At the r²SCAN level, a (101)-oriented AuTl2 surface (I4/mcm) (thickness t = 8.9 Å) shows an E_vac − EF of 3.71 eV.
At the LDA level, a (101) film of Ta2Si (about 10 Å thick, with Pb for the outermost Si) shows an E_vac − EF of 4.10 eV.
According to PBEsol, a (001)-oriented slab of Ta (tantalum) (roughly 10 Å in thickness, outermost Ta sites occupied by Au) has an E_vac − EF of 5.07 eV.
According to rVV10, a (110)-oriented TiMoSi4 surface (F222) (thickness t = 6.1 Å) has an E_vac − EF of 4.41 eV.
At the PBE level, the (100) surface of RuNi (C2/m) (16.7 Å film) shows an E_vac − EF of 4.84 eV.
According to LDA, the (11-20) surface of CdNiO2 (P3m1) (4.9 Å film) has an E_vac − EF of 4.85 eV.
According to PBE, Au substituting for Sn in a sheet of SnMgTiTe4 (1 in 4) (remark: doubtful) has an E_vac − EF of 4.79 eV.
At the r²SCAN level, a (11-20)-oriented Ge2SiC surface (P3m1) (thickness t = 5.3 Å) shows an E_vac − EF of 5.21 eV.
At the LDA level, a (001)-oriented Ni3Sn2Bi2 surface (C2/m) (thickness t = 5.2 Å) shows an E_vac − EF of 4.32 eV.
At the HSE06 level, a (10-10)-oriented KSnAs surface (P63mc) (thickness t = 14.2 Å) (remark: doubtful) shows an E_vac − EF of 3.43 eV.
According to PBEsol, a (100)-oriented CoPdNiSi6 surface (Imm2) (thickness t = 7.7 Å) has an E_vac − EF of 4.91 eV.
According to PBE, the (110) surface of HfTa2C3 (I4/mmm) (4.5 Å film) has an E_vac − EF of 3.24 eV.